{"formula": "(110)-oriented Zr4Pd2N surface", "sg": "Fd-3m", "xc": "r2SCAN", "surface energy per unit area [J m-2]": 2.04}
{"formula": "(01-15)-oriented CoNiSi4 surface", "sg": "R-3m", "case": "spin polarization neglected", "xc": "PBEsol", "surface energy per unit area [J m-2]": 1.78}